DFT results

r2SCAN meta-GGA run on Pt₄Si (space group P4/nmm) finished: root-mean-square Fermi velocity = 6.05 10⁵ m/s